DFT results

| formula | symmetry | case | method | remark | result |
|---|---|---|---|---|---|
| amorphous HfO2 on amorphous Al2O3 | - | Hf atom (bonded to 6 O at 1.99 to 2.61 Å; 3.7 Å from the defect's centre; 0.6 Å into the amorphous HfO2 from the interface) at an O vacancy (charge +1; spin moment 1 μB; 4.1 Å into the amorphous HfO2 from the interface) in a stack | r2SCAN ΔSCF on HSE06 geometries | atoms' shifts narrowly missed their lab check; one small model of the interface; the mean of any spin-split line; includes a wider rearrangement of the stack; includes a move of the unpaired electrons, which photoemission may not show; the frozen core made Hf's shifts 21% too large in test molecules | core-level Hf 4f binding-energy shift (relative to the mean line inside the amorphous HfO2 without the defect) -0.51 eV |
| amorphous HfO2 on amorphous SiO2 | - | Hf atom (bonded to 5 O at 1.94 to 2.15 Å; 2.2 Å from the defect's centre; 0.8 Å into the amorphous HfO2 from the interface) at an O vacancy (charge +1; spin moment 1 μB; 2.7 Å into the amorphous HfO2 from the interface) in a stack | HSE06 ΔSCF | atoms' shifts narrowly missed their lab check; one small model of the interface; the mean of any spin-split line; includes a wider rearrangement of the stack; includes a move of the unpaired electrons, which photoemission may not show; the frozen core made Hf's shifts 21% too large in test molecules | core-level Hf 4f binding-energy shift (relative to the same atom without the defect) -0.29 eV |
| baddeleyite-type hafnium dioxide | - | point defect Ag_{i}, charge +3, atom: Hf with 7 O at 2.02 to 2.25 Å and 1 Ag at 2.63 Å, 2.6 Å from the defect | HSE06 ΔSCF on r2SCAN geometries | such values missed their lab check, which had only other elements; the frozen core may make Hf's shifts 10 to 20% too large | core-level Hf 4f binding-energy shift (relative to the perfect crystal) 0.79 eV |
| TiN(001)/a-HfO2/TiN(001) stack with 5.2 extra O atoms per nm² | - | Hf atom (bonded to 6 O at 1.95 to 2.20 Å; bonded to the added O; 3.9 Å into the amorphous HfO2 from the electrode's outer plane) at interstitial O (4.3 Å into the amorphous HfO2 from the electrode's outer plane) in a stack | r2SCAN ΔSCF | atoms' shifts narrowly missed their lab check; one small model of the interface; the stack has a lower, rebuilt form; includes a wider rearrangement of the stack; atoms move off their sites; the shift's zero is unsure by a few tenths of an eV; the frozen core made Hf's shifts 21% too large in test molecules | core-level Hf 4f binding-energy shift (relative to the mean line 3 to 5.5 Å from the metal in the amorphous HfO2 without the defect) -0.26 eV |
| ordered Hf0.5Zr0.5O2 | Pc | nearest-neighbor C_{O}–C_{O} pair, polar orthorhombic phase, Hf and Zr in alternate (001) planes, charge -2, on the O site with 2 Hf at 2.12 to 2.24 Å and 2 Zr at 2.15 to 2.26 Å and the O site with 2 Zr at 2.03 to 2.16 Å and 1 Hf at 2.13 Å, atom: Hf with 5 O at 2.04 to 2.20 Å and 2 C at 2.15 to 2.24 Å, 2.1 Å from the defect | PBEsol ΔSCF on r2SCAN geometries | such values missed their lab check, which had only other elements; the frozen core may make Hf's shifts 10 to 20% too large | core-level Hf 4f binding-energy shift (relative to the perfect crystal) -1.40 eV |